Calculations on orthorhombic Zr3Al in Pmmn with HSE06 yield a density of states within about 0.2 eV of the Fermi level of 0.595 states/eV per atom.